Calculated properties

transition-state theory on RPBE with PBEsol's prefactor predicts that a single Rh adatom at a B-type step on Rh(111) with Si in every other edge site (remark: the same calculation in r2SCAN+rVV10 missed its lab check on barriers; the added element's arrangement is assumed) has a hopping rate per path along the step edge, at its foot, at 25 °C of 2.9e-05 s⁻¹, a hopping rate per path along the step edge, at its foot, at 100 °C of 0.074 s⁻¹, a hopping rate per path along the step edge, at its foot, at 250 °C of 560 s⁻¹ and a hopping rate per path along the step edge, at its foot, at 400 °C of 79000 s⁻¹.